compound & space group & theory & mean Bader atomic volume of strontium [Å³] & mean Bader atomic volume of iridium [Å³] & mean Bader atomic volume of phosphorus [Å³] \\
\hline
Sr$_{2}$IrP & #11 & r2SCAN+rVV10 & 20.7 & 34.2 & 28.0 \\